First-principles data

| compound | case | functional | remark | infrared intensity (per cell, field normal to the surface) [km/mol] |
|---|---|---|---|---|
| α-cristobalite SiO2(101) with 4.9 single silanols per nm² | band of the O-H stretch of OH bonded to Hf and Si (one mode per cell) at the reacting site after the step Hf-O-H* + ZnEt2 → Hf-O-ZnEt* + C2H6 (earlier: HfCl4 binds at O-H and loses Cl as HCl, then H2O replaces the grafted group's Cl with OH, releasing HCl (three times)), 1.6 nm² cell | DFT (PBEsol) | not checked against measurements; another conformer than in r2SCAN+rVV10; the product may have lower forms | 24 |